Computed values

TaCoNiZn (space group F$\bar{4}$3m)
functional: DFT (r2SCAN)
Drude plasma energy ħΩ_p: 3.22 eV
√⟨v_F²⟩: 5.09 ×10⁵ m/s
product of resistivity and mean free path: 25.8 ×10⁻¹⁶ Ω m²
degree of transport spin polarisation: 98 %

BaYMn2O5 (space group P4/mmm)
functional: r2SCAN+U
Drude plasma energy ħΩ_p: 2.67 eV
√⟨v_F²⟩: 6.55 ×10⁵ m/s
product of resistivity and mean free path: 45.2 ×10⁻¹⁶ Ω m²
minimum plasma frequency: 0.03 eV
maximum Drude plasma frequency: 3.27 eV
ρ × λ (best axis): 30.1 ×10⁻¹⁶ Ω m²

Sc$_3$AsTe$_2$ (space group C2/m)
functional: DFT (r2SCAN)
Drude plasma energy ħΩ_p: 3.08 eV
√⟨v_F²⟩: 3.88 ×10⁵ m/s
product of resistivity and mean free path: 21.0 ×10⁻¹⁶ Ω m²
minimum plasma frequency: 2.46 eV
maximum Drude plasma frequency: 3.42 eV
ρ × λ (best axis): 17.1 ×10⁻¹⁶ Ω m²

LaPtBN (space group P4/nmm)
functional: DFT (r2SCAN)
Drude plasma energy ħΩ_p: 4.53 eV
√⟨v_F²⟩: 6.25 ×10⁵ m/s
product of resistivity and mean free path: 15.6 ×10⁻¹⁶ Ω m²
minimum plasma frequency: 4.39 eV
maximum Drude plasma frequency: 4.79 eV
ρ × λ (best axis): 14.4 ×10⁻¹⁶ Ω m²

Sc2Zn3Al (space group Fmmm)
functional: DFT (r2SCAN)
Drude plasma energy ħΩ_p: 4.85 eV
√⟨v_F²⟩: 5.48 ×10⁵ m/s
product of resistivity and mean free path: 12.1 ×10⁻¹⁶ Ω m²
minimum plasma frequency: 4.10 eV
maximum Drude plasma frequency: 5.98 eV
ρ × λ (best axis): 8.76 ×10⁻¹⁶ Ω m²

YMgCo (space group C2/m)
functional: DFT (r2SCAN)
Drude plasma energy ħΩ_p: 1.79 eV
√⟨v_F²⟩: 2.16 ×10⁵ m/s
product of resistivity and mean free path: 37.1 ×10⁻¹⁶ Ω m²
minimum plasma frequency: 1.55 eV
maximum Drude plasma frequency: 2.08 eV
ρ × λ (best axis): 29.5 ×10⁻¹⁶ Ω m²

MgAu$_6$In (space group Amm2)
functional: DFT (r2SCAN)
Drude plasma energy ħΩ_p: 7.06 eV
√⟨v_F²⟩: 10.8 ×10⁵ m/s
product of resistivity and mean free path: 11.4 ×10⁻¹⁶ Ω m²
minimum plasma frequency: 6.59 eV
maximum Drude plasma frequency: 7.91 eV
ρ × λ (best axis): 9.17 ×10⁻¹⁶ Ω m²

Ta$_3$Co$_4$B$_7$ (space group Cmcm)
functional: DFT (r2SCAN)
Drude plasma energy ħΩ_p: 2.27 eV
√⟨v_F²⟩: 2.31 ×10⁵ m/s
product of resistivity and mean free path: 24.0 ×10⁻¹⁶ Ω m²
minimum plasma frequency: 2.01 eV
maximum Drude plasma frequency: 2.71 eV
ρ × λ (best axis): 17.7 ×10⁻¹⁶ Ω m²

Au$_5$Sn$_4$Sb (space group R$\bar{3}$m)
functional: DFT (r2SCAN)
Drude plasma energy ħΩ_p: 8.15 eV
√⟨v_F²⟩: 11.6 ×10⁵ m/s
product of resistivity and mean free path: 9.09 ×10⁻¹⁶ Ω m²
minimum plasma frequency: 7.71 eV
maximum Drude plasma frequency: 8.37 eV
ρ × λ (best axis): 8.63 ×10⁻¹⁶ Ω m²

La3WC3 (space group Cmcm)
functional: DFT (r2SCAN)
Drude plasma energy ħΩ_p: 2.29 eV
√⟨v_F²⟩: 3.92 ×10⁵ m/s
product of resistivity and mean free path: 38.7 ×10⁻¹⁶ Ω m²
minimum plasma frequency: 1.30 eV
maximum Drude plasma frequency: 3.51 eV
ρ × λ (best axis): 17.6 ×10⁻¹⁶ Ω m²

MgNi4Zn (space group F-43m)
functional: DFT (r2SCAN)
Drude plasma energy ħΩ_p: 4.86 eV
√⟨v_F²⟩: 3.47 ×10⁵ m/s
product of resistivity and mean free path: 7.51 ×10⁻¹⁶ Ω m²

Ni6Pt12Cu (space group R-3)
functional: DFT (r2SCAN)
Drude plasma energy ħΩ_p: 3.15 eV
√⟨v_F²⟩: 2.27 ×10⁵ m/s
product of resistivity and mean free path: 14.5 ×10⁻¹⁶ Ω m²
minimum plasma frequency: 2.95 eV
maximum Drude plasma frequency: 3.53 eV
ρ × λ (best axis): 12.9 ×10⁻¹⁶ Ω m²

Zr$_2$B (space group Cmcm)
functional: DFT (r2SCAN)
Drude plasma energy ħΩ_p: 4.09 eV
√⟨v_F²⟩: 4.00 ×10⁵ m/s
product of resistivity and mean free path: 12.7 ×10⁻¹⁶ Ω m²
minimum plasma frequency: 2.45 eV
maximum Drude plasma frequency: 5.30 eV
ρ × λ (best axis): 8.12 ×10⁻¹⁶ Ω m²

Pt$_9$Si$_2$Sb (space group P4/mmm)
functional: DFT (r2SCAN)
Drude plasma energy ħΩ_p: 2.71 eV
√⟨v_F²⟩: 2.90 ×10⁵ m/s
product of resistivity and mean free path: 22.6 ×10⁻¹⁶ Ω m²
minimum plasma frequency: 2.18 eV
maximum Drude plasma frequency: 2.93 eV
ρ × λ (best axis): 19.4 ×10⁻¹⁶ Ω m²

La4Ag2Au5 (space group P2/m)
functional: DFT (r2SCAN)
Drude plasma energy ħΩ_p: 3.52 eV
√⟨v_F²⟩: 4.13 ×10⁵ m/s
product of resistivity and mean free path: 17.8 ×10⁻¹⁶ Ω m²
minimum plasma frequency: 3.34 eV
maximum Drude plasma frequency: 3.73 eV
ρ × λ (best axis): 16.3 ×10⁻¹⁶ Ω m²

BaCa$_2$MgPt (space group P4/mmm)
functional: DFT (r2SCAN)
Drude plasma energy ħΩ_p: 3.11 eV
√⟨v_F²⟩: 5.33 ×10⁵ m/s
product of resistivity and mean free path: 28.2 ×10⁻¹⁶ Ω m²
minimum plasma frequency: 2.91 eV
maximum Drude plasma frequency: 3.48 eV
ρ × λ (best axis): 23.7 ×10⁻¹⁶ Ω m²

BaLa$_2$Mn$_2$O$_7$ (space group I4/mmm)
functional: r2SCAN+U
Drude plasma energy ħΩ_p: 2.23 eV
√⟨v_F²⟩: 5.63 ×10⁵ m/s
product of resistivity and mean free path: 57.8 ×10⁻¹⁶ Ω m²
minimum plasma frequency: 0.27 eV
maximum Drude plasma frequency: 2.73 eV
ρ × λ (best axis): 38.9 ×10⁻¹⁶ Ω m²

V$_{12}$IrSi$_3$ (space group Pmmm)
functional: DFT (r2SCAN)
Drude plasma energy ħΩ_p: 2.30 eV
√⟨v_F²⟩: 1.65 ×10⁵ m/s
product of resistivity and mean free path: 17.2 ×10⁻¹⁶ Ω m²
minimum plasma frequency: 2.27 eV
maximum Drude plasma frequency: 2.34 eV
ρ × λ (best axis): 15.8 ×10⁻¹⁶ Ω m²

Ca$_3$RhBi$_3$ (space group C2/m)
functional: r2SCAN+rVV10
Drude plasma energy ħΩ_p: 2.41 eV
√⟨v_F²⟩: 3.45 ×10⁵ m/s
product of resistivity and mean free path: 32.2 ×10⁻¹⁶ Ω m²
minimum plasma frequency: 1.56 eV
maximum Drude plasma frequency: 3.02 eV
ρ × λ (best axis): 22.3 ×10⁻¹⁶ Ω m²

Ni$_5$Ga$_3$Si$_2$ (space group Cmcm)
functional: DFT (r2SCAN)
Drude plasma energy ħΩ_p: 4.64 eV
√⟨v_F²⟩: 5.42 ×10⁵ m/s
product of resistivity and mean free path: 13.3 ×10⁻¹⁶ Ω m²
minimum plasma frequency: 3.43 eV
maximum Drude plasma frequency: 6.22 eV
ρ × λ (best axis): 8.40 ×10⁻¹⁶ Ω m²

YFePdSi$_2$ (space group I$\bar{4}$m2)
functional: DFT (r2SCAN)
Drude plasma energy ħΩ_p: 2.69 eV
√⟨v_F²⟩: 2.64 ×10⁵ m/s
product of resistivity and mean free path: 19.1 ×10⁻¹⁶ Ω m²
minimum plasma frequency: 2.62 eV
maximum Drude plasma frequency: 2.81 eV
ρ × λ (best axis): 18.3 ×10⁻¹⁶ Ω m²

LaScZrIr$_2$ (space group I$\bar{4}$m2)
functional: DFT (r2SCAN)
Drude plasma energy ħΩ_p: 2.51 eV
√⟨v_F²⟩: 2.66 ×10⁵ m/s
product of resistivity and mean free path: 22.2 ×10⁻¹⁶ Ω m²
minimum plasma frequency: 2.27 eV
maximum Drude plasma frequency: 2.62 eV
ρ × λ (best axis): 20.3 ×10⁻¹⁶ Ω m²

YCu$_3$Zn$_2$ (space group P6/mmm)
functional: DFT (r2SCAN)
Drude plasma energy ħΩ_p: 5.82 eV
√⟨v_F²⟩: 6.14 ×10⁵ m/s
product of resistivity and mean free path: 9.55 ×10⁻¹⁶ Ω m²
minimum plasma frequency: 4.95 eV
maximum Drude plasma frequency: 7.26 eV
ρ × λ (best axis): 6.56 ×10⁻¹⁶ Ω m²

Zr$_4$Ni$_3$Cu (space group Pmm2)
functional: DFT (r2SCAN)
Drude plasma energy ħΩ_p: 3.06 eV
√⟨v_F²⟩: 3.14 ×10⁵ m/s
product of resistivity and mean free path: 17.8 ×10⁻¹⁶ Ω m²
minimum plasma frequency: 2.59 eV
maximum Drude plasma frequency: 3.72 eV
ρ × λ (best axis): 12.5 ×10⁻¹⁶ Ω m²

Ca$_2$Os$_2$I (space group P6$_3$/mmc)
functional: r2SCAN+rVV10
Drude plasma energy ħΩ_p: 2.21 eV
√⟨v_F²⟩: 4.65 ×10⁵ m/s
product of resistivity and mean free path: 50.6 ×10⁻¹⁶ Ω m²
minimum plasma frequency: 0.12 eV
maximum Drude plasma frequency: 2.70 eV
ρ × λ (best axis): 33.8 ×10⁻¹⁶ Ω m²

Ca$_4$AuAl (space group P2$_1$/m)
functional: DFT (r2SCAN)
Drude plasma energy ħΩ_p: 2.28 eV
√⟨v_F²⟩: 2.97 ×10⁵ m/s
product of resistivity and mean free path: 30.9 ×10⁻¹⁶ Ω m²
minimum plasma frequency: 2.02 eV
maximum Drude plasma frequency: 2.56 eV
ρ × λ (best axis): 25.5 ×10⁻¹⁶ Ω m²

VNiB2 (space group Pnma)
functional: DFT (r2SCAN)
Drude plasma energy ħΩ_p: 2.75 eV
√⟨v_F²⟩: 2.65 ×10⁵ m/s
product of resistivity and mean free path: 18.5 ×10⁻¹⁶ Ω m²
minimum plasma frequency: 1.74 eV
maximum Drude plasma frequency: 3.53 eV
ρ × λ (best axis): 11.9 ×10⁻¹⁶ Ω m²

Ta$_2$Rh$_3$Ir$_3$ (space group Pmmm)
functional: DFT (r2SCAN)
Drude plasma energy ħΩ_p: 5.28 eV
√⟨v_F²⟩: 6.68 ×10⁵ m/s
product of resistivity and mean free path: 12.5 ×10⁻¹⁶ Ω m²
minimum plasma frequency: 4.82 eV
maximum Drude plasma frequency: 5.56 eV
ρ × λ (best axis): 11.4 ×10⁻¹⁶ Ω m²

Ba$_2$ZnSn$_3$ (space group Fmmm)
functional: DFT (r2SCAN)
Drude plasma energy ħΩ_p: 2.97 eV
√⟨v_F²⟩: 5.04 ×10⁵ m/s
product of resistivity and mean free path: 31.6 ×10⁻¹⁶ Ω m²
minimum plasma frequency: 1.28 eV
maximum Drude plasma frequency: 3.79 eV
ρ × λ (best axis): 20.3 ×10⁻¹⁶ Ω m²

CaMg$_5$Rh$_6$ (space group Immm)
functional: DFT (r2SCAN)
Drude plasma energy ħΩ_p: 5.50 eV
√⟨v_F²⟩: 6.17 ×10⁵ m/s
product of resistivity and mean free path: 10.5 ×10⁻¹⁶ Ω m²
minimum plasma frequency: 5.26 eV
maximum Drude plasma frequency: 5.82 eV
ρ × λ (best axis): 9.47 ×10⁻¹⁶ Ω m²

Zr$_4$Ga$_3$ (space group P6/mmm)
functional: DFT (r2SCAN)
Drude plasma energy ħΩ_p: 4.10 eV
√⟨v_F²⟩: 5.97 ×10⁵ m/s
product of resistivity and mean free path: 18.8 ×10⁻¹⁶ Ω m²
minimum plasma frequency: 3.31 eV
maximum Drude plasma frequency: 5.33 eV
ρ × λ (best axis): 11.9 ×10⁻¹⁶ Ω m²

SmRuSi (space group P4/nmm)
functional: DFT (r2SCAN)
Drude plasma energy ħΩ_p: 3.33 eV
√⟨v_F²⟩: 3.36 ×10⁵ m/s
product of resistivity and mean free path: 16.0 ×10⁻¹⁶ Ω m²
minimum plasma frequency: 3.17 eV
maximum Drude plasma frequency: 3.64 eV
ρ × λ (best axis): 14.8 ×10⁻¹⁶ Ω m²